DFT results

| Compound | Space group | System | Method | Result | lab value |
|---|---|---|---|---|---|
| Ba5Bi3 | P63/mcm | no spin | r2SCAN+rVV10 | density 6.14 g cm⁻³; atomisation energy per atom 3.48 eV per atom; total density of states (TDOS) at EF 0.443 per eV per atom | Ba5Bi3 (Mn5Si3 type, P63/mcm): density = 6.31 g/cm³ (X-ray diffraction) |
| Mg5Mn2Fe3H20 | R3 | - | DFT-r2SCAN | density 3.13 g cm⁻³; signed distance to the hull of all other phases (positive above) 48 meV atom⁻¹; atomisation energy per atom 2.74 eV per atom | - |